Simulation summary

1. solid Zn(C9H16NO2)2 (C9H16NO2 has SMILES COCCCN=C(C)C=C(C)[O-]), molecular crystal, SG P2/c, 2 f.u./primitive cell: rev-vdW-DF2 (remark: this method missed its lab check on differences between like compounds; melting and decomposition are ignored; this method overstates metal-organics' vapor pressures, on average over tenfold; a very soft mode may overstate the entropy and pressure; this functional's sublimation energies depend on the pseudopotentials) log10 of the vapor pressure in Pa at 25 °C -7.0, log10 of the vapor pressure in Pa at 125 °C 0.3, log10 of the vapor pressure in Pa at 175 °C 2.6, log10 of the vapor pressure in Pa at 225 °C 4.5, T_sub(P_vap = 1 Torr) 436 K
2. solid Si8H8O12 (SMILES O1[SiH]2O[SiH]3O[SiH]4O[SiH]1O[SiH]1O[SiH](O2)O[SiH](O3)O[SiH](O4)O1), molecular crystal, sp. gr. R3̄, Z(primitive) = 1: rev-vdW-DF2 (remark: this method missed its lab check on differences between like compounds; melting and decomposition are ignored; this functional's sublimation energies depend on the pseudopotentials) log10 of the vapor pressure in Pa at 25 °C -4.1, log10 of the vapor pressure in Pa at 125 °C 0.8, log10 of the vapor pressure in Pa at 175 °C 2.4, log10 of the vapor pressure in Pa at 225 °C 3.6, T_sub(P_vap = 1 Torr) 439 K
3. GeCl₄(cr), molecular crystal, SG P21/c, 4 f.u./primitive cell: rev-vdW-DF2 (remark: this method missed its lab check on differences between like compounds; melting and decomposition are ignored; this functional's sublimation energies depend on the pseudopotentials) log10 of the vapor pressure in Pa at -100 °C -1.0, log10 of the vapor pressure in Pa at -50 °C 2.2, log10 of the vapor pressure in Pa at 0 °C 4.2, log10 of the vapor pressure in Pa at 25 °C 4.9, T_sub(P_vap = 1 Torr) 221 K
4. solid Si3NH9 (SMILES [SiH3]N([SiH3])[SiH3]), molecular crystal, SG P1̄, 2 f.u./primitive cell: r2SCAN-D4//rev-vdW-DF2 (remark: the same calculation in rev-vdW-DF2 missed its lab check on differences between like compounds; melting and decomposition are ignored) log10 of the vapor pressure in Pa at -100 °C 0.5, log10 of the vapor pressure in Pa at -50 °C 3.8, log10 of the vapor pressure in Pa at 0 °C 5.8, log10 of the vapor pressure in Pa at 25 °C 6.6, T_sub(P_vap = 1 Torr) 195 K
5. W(C₆H₆)₂(cr), molecular crystal, space group Pa-3, 4 formula units per primitive cell, hypothetical packing copied from the Cr analogue: r2SCAN+rVV10//rev-vdW-DF2 (remark: the same calculation in rev-vdW-DF2 missed its lab check on differences between like compounds; melting and decomposition are ignored; the crystal wasn't fully relaxed) log10 of the vapor pressure in Pa at 25 °C -3.9, log10 of the vapor pressure in Pa at 100 °C -0.3, log10 of the vapor pressure in Pa at 150 °C 1.4, log10 of the vapor pressure in Pa at 200 °C 2.7, T_sub(P_vap = 1 Torr) 449 K
6. solid C3H9B3Cl3N3 (SMILES CN1B(Cl)N(C)B(Cl)N(C)B1Cl), molecular crystal, SG P1̄, 4 f.u./primitive cell: r2SCAN+rVV10//rev-vdW-DF2 (remark: the same calculation in rev-vdW-DF2 missed its lab check on differences between like compounds; melting and decomposition are ignored) log10 of the vapor pressure in Pa at 25 °C -1.6, log10 of the vapor pressure in Pa at 50 °C -0.2, log10 of the vapor pressure in Pa at 100 °C 1.9, log10 of the vapor pressure in Pa at 150 °C 3.5, T_sub(P_vap = 1 Torr) 381 K
7. solid Ti(C7H7)(C5H5) (C7H7 has SMILES C1=CC=C[CH-]C=C1), molecular crystal, space group Pnma, 4 formula units per primitive cell, hypothetical packing copied from the Zr analogue: r2SCAN+rVV10//rev-vdW-DF2 (remark: the same calculation in rev-vdW-DF2 missed its lab check on differences between like compounds; melting and decomposition are ignored) log10 of the vapor pressure in Pa at 25 °C -3.0, log10 of the vapor pressure in Pa at 75 °C -0.4, log10 of the vapor pressure in Pa at 125 °C 1.4, log10 of the vapor pressure in Pa at 175 °C 2.9, T_sub(P_vap = 1 Torr) 420 K
8. solid C8H24O12Si8 (SMILES C[Si]12O[Si]3(C)O[Si]4(C)O[Si](C)(O1)O[Si]1(C)O[Si](C)(O2)O[Si](C)(O3)O[Si](C)(O4)O1), molecular crystal, sp. gr. R3̄, Z(primitive) = 1: rev-vdW-DF2 (remark: this method missed its lab check on differences between like compounds; melting and decomposition are ignored; this functional's sublimation energies depend on the pseudopotentials) log10 of the vapor pressure in Pa at 25 °C -10.0, log10 of the vapor pressure in Pa at 250 °C 1.0, log10 of the vapor pressure in Pa at 300 °C 2.3, log10 of the vapor pressure in Pa at 350 °C 3.3, T_sub(P_vap = 1 Torr) 567 K
9. solid Zn(C11H22N2OPS)2 (C11H22N2OPS has SMILES CC(C)P([S-])(=NC(=O)N1CCCC1)C(C)C), molecular crystal, space group P-1, 2 formula units per primitive cell: r2SCAN+rVV10//rev-vdW-DF2 (remark: the same calculation in rev-vdW-DF2 missed its lab check on differences between like compounds; melting and decomposition are ignored; a very soft mode may overstate the entropy and pressure) log10 of the vapor pressure in Pa at 25 °C -13.7, log10 of the vapor pressure in Pa at 200 °C -0.5, log10 of the vapor pressure in Pa at 250 °C 1.6, log10 of the vapor pressure in Pa at 300 °C 3.3, T_sub(P_vap = 1 Torr) 538 K
10. solid Ru(C6H5O)(C5H5) (C6H5O has SMILES [O-]C=C1C=CC=C1), molecular crystal, space group P212121, 4 formula units per primitive cell, hypothetical packing copied from the Fe analogue: r2SCAN-D4//rev-vdW-DF2 (remark: the same calculation in rev-vdW-DF2 missed its lab check on differences between like compounds; melting and decomposition are ignored; this method overstates metal-organics' vapor pressures, on average over tenfold) log10 of the vapor pressure in Pa at 25 °C 0.3, log10 of the vapor pressure in Pa at 50 °C 1.5, log10 of the vapor pressure in Pa at 100 °C 3.4, log10 of the vapor pressure in Pa at 150 °C 4.9, T_sub(P_vap = 1 Torr) 338 K
11. solid Cu(C7H10)(C5F7O2) (C7H10 has SMILES C=C(C)C#CCC, C5F7O2 has SMILES O=C(C(F)=C([O-])C(F)(F)F)C(F)(F)F), molecular crystal, SG P21/c, 4 f.u./primitive cell: r2SCAN-D4//rev-vdW-DF2 (remark: the same calculation in rev-vdW-DF2 missed its lab check on differences between like compounds; melting and decomposition are ignored; this method overstates metal-organics' vapor pressures, on average over tenfold) log10 of the vapor pressure in Pa at 25 °C -0.4, log10 of the vapor pressure in Pa at 75 °C 2.2, log10 of the vapor pressure in Pa at 125 °C 4.2, T_sub(P_vap = 1 Torr) 346 K
12. solid C8H12GeO8 (SMILES CC(=O)[O][Ge]([O]C(C)=O)([O]C(C)=O)[O]C(C)=O), molecular solid in P4̄21c, primitive cell of 2 formula units, assumed to pack like the corresponding silicon compound: r2SCAN+rVV10//rev-vdW-DF2 (remark: the same calculation in rev-vdW-DF2 missed its lab check on differences between like compounds; melting and decomposition are ignored) log10 of the vapor pressure in Pa at 25 °C -4.3, log10 of the vapor pressure in Pa at 100 °C -0.2, log10 of the vapor pressure in Pa at 150 °C 1.7, log10 of the vapor pressure in Pa at 200 °C 3.2, T_sub(P_vap = 1 Torr) 437 K
13. solid Ga2(tmeda)(Me)6, molecular crystal, SG P21/c, 2 f.u./primitive cell: r2SCAN+rVV10//rev-vdW-DF2 (remark: the same calculation in rev-vdW-DF2 missed its lab check on differences between like compounds; melting and decomposition are ignored; a very soft mode may overstate the entropy and pressure) log10 of the vapor pressure in Pa at 25 °C -2.7, log10 of the vapor pressure in Pa at 50 °C -1.1, log10 of the vapor pressure in Pa at 100 °C 1.5, log10 of the vapor pressure in Pa at 150 °C 3.4, T_sub(P_vap = 1 Torr) 388 K
14. solid C4H16B2N2 (SMILES C[N+]1(C)[BH2-][N+](C)(C)[BH2-]1), molecular crystal, sp. gr. P1̄, Z(primitive) = 1: r2SCAN-D4//rev-vdW-DF2 (remark: the same calculation in rev-vdW-DF2 missed its lab check on differences between like compounds; melting and decomposition are ignored) log10 of the vapor pressure in Pa at -25 °C 1.8, log10 of the vapor pressure in Pa at 25 °C 3.9, log10 of the vapor pressure in Pa at 75 °C 5.4, T_sub(P_vap = 1 Torr) 255 K
15. GeBr₄(cr), molecular crystal, space group Pa-3, 8 formula units per primitive cell: r2SCAN+rVV10//rev-vdW-DF2 (remark: the same calculation in rev-vdW-DF2 missed its lab check on differences between like compounds; melting and decomposition are ignored) log10 of the vapor pressure in Pa at -50 °C -0.2, log10 of the vapor pressure in Pa at 0 °C 2.3, log10 of the vapor pressure in Pa at 25 °C 3.2, log10 of the vapor pressure in Pa at 50 °C 4.0, T_sub(P_vap = 1 Torr) 270 K
16. solid Sn(tBu)Cl3, molecular crystal, SG P21/m, 2 f.u./primitive cell: rev-vdW-DF2 (remark: this method missed its lab check on differences between like compounds; melting and decomposition are ignored; this method overstates metal-organics' vapor pressures, on average over tenfold; this functional's sublimation energies depend on the pseudopotentials) log10 of the vapor pressure in Pa at 25 °C 0.4, log10 of the vapor pressure in Pa at 75 °C 2.5, log10 of the vapor pressure in Pa at 125 °C 4.1, T_sub(P_vap = 1 Torr) 337 K
17. solid Pd(C5H7O2)2, molecular crystal, SG P21/c, 2 f.u./primitive cell: r2SCAN+rVV10//rev-vdW-DF2 (remark: the same calculation in rev-vdW-DF2 missed its lab check on differences between like compounds; melting and decomposition are ignored) log10 of the vapor pressure in Pa at 25 °C -6.2, log10 of the vapor pressure in Pa at 100 °C -1.5, log10 of the vapor pressure in Pa at 150 °C 0.7, log10 of the vapor pressure in Pa at 200 °C 2.4, T_sub(P_vap = 1 Torr) 465 K
18. solid In(C9H11F6N2O)(Me)2 (C9H11F6N2O has SMILES CN(C)CCN=C(C=C([O-])C(F)(F)F)C(F)(F)F), molecular solid with P21/c symmetry, 4-formula-unit primitive cell, idealized ordered version of a disordered crystal: rev-vdW-DF2 (remark: this method missed its lab check on differences between like compounds; melting and decomposition are ignored; this method overstates metal-organics' vapor pressures, on average over tenfold; this functional's sublimation energies depend on the pseudopotentials) log10 of the vapor pressure in Pa at 25 °C -1.1, log10 of the vapor pressure in Pa at 50 °C 0.3, log10 of the vapor pressure in Pa at 100 °C 2.6, log10 of the vapor pressure in Pa at 150 °C 4.2, T_sub(P_vap = 1 Torr) 362 K
19. AlCl₃(cr), layered C2/m structure, 2 f.u. per primitive cell: rev-vdW-DF2 (remark: this method missed its lab check on differences between like compounds; melting and decomposition are ignored; this functional's sublimation energies depend on the pseudopotentials) log10 of the vapor pressure in Pa at 25 °C -4.3, log10 of the vapor pressure in Pa at 100 °C 0.2, log10 of the vapor pressure in Pa at 150 °C 2.3, log10 of the vapor pressure in Pa at 200 °C 4.0, T_sub(P_vap = 1 Torr) 418 K
20. solid Zn2(C10H24N3O)2(Et)2 (C10H24N3O has SMILES CN(C)CC([O-])(CN(C)C)CN(C)C), molecular crystal, space group P-1, 1 formula unit per primitive cell: r2SCAN+rVV10//rev-vdW-DF2 (remark: the same calculation in rev-vdW-DF2 missed its lab check on differences between like compounds; melting and decomposition are ignored) log10 of the vapor pressure in Pa at 25 °C -7.2, log10 of the vapor pressure in Pa at 100 °C -2.2, log10 of the vapor pressure in Pa at 150 °C 0.2, log10 of the vapor pressure in Pa at 200 °C 2.0, T_sub(P_vap = 1 Torr) 476 K
21. solid Sc(hfac)3, molecular crystal, space group P-3, 6 formula units per primitive cell, hypothetical packing copied from the Mo analogue: r2SCAN+rVV10//rev-vdW-DF2 (remark: the same calculation in rev-vdW-DF2 missed its lab check on differences between like compounds; melting and decomposition are ignored; a very soft mode may overstate the entropy and pressure) log10 of the vapor pressure in Pa at 0 °C -7.2, log10 of the vapor pressure in Pa at 25 °C -4.7, log10 of the vapor pressure in Pa at 50 °C -2.6, log10 of the vapor pressure in Pa at 100 °C 0.7, T_sub(P_vap = 1 Torr) 399 K
22. solid Ga(hfac)3, molecular solid in P21/c, primitive cell of 4 formula units, assumed to pack like the corresponding chromium compound: r2SCAN+rVV10//rev-vdW-DF2 (remark: the same calculation in rev-vdW-DF2 missed its lab check on differences between like compounds; melting and decomposition are ignored; a very soft mode may overstate the entropy and pressure) log10 of the vapor pressure in Pa at 0 °C -7.3, log10 of the vapor pressure in Pa at 25 °C -4.9, log10 of the vapor pressure in Pa at 50 °C -2.8, log10 of the vapor pressure in Pa at 100 °C 0.4, T_sub(P_vap = 1 Torr) 406 K
23. solid Co(SiF3)(CO)4, molecular crystal, space group Cmce, 4 formula units per primitive cell: PBE0-D4//rev-vdW-DF2 (remark: the same calculation in rev-vdW-DF2 missed its lab check on differences between like compounds; melting and decomposition are ignored; this method overstates metal-organics' vapor pressures, on average over tenfold) log10 of the vapor pressure in Pa at -75 °C -2.4, log10 of the vapor pressure in Pa at -25 °C 1.2, log10 of the vapor pressure in Pa at 25 °C 3.5, T_sub(P_vap = 1 Torr) 267 K
24. solid Si2H6O (SMILES [SiH3]O[SiH3]), molecular crystal, space group P212121, 4 formula units per primitive cell: r2SCAN+rVV10//rev-vdW-DF2 (remark: the same calculation in rev-vdW-DF2 missed its lab check on differences between like compounds; melting and decomposition are ignored) log10 of the vapor pressure in Pa at -150 °C -3.0, log10 of the vapor pressure in Pa at -100 °C 2.1, log10 of the vapor pressure in Pa at -50 °C 4.9, log10 of the vapor pressure in Pa at 25 °C 7.2, T_sub(P_vap = 1 Torr) 173 K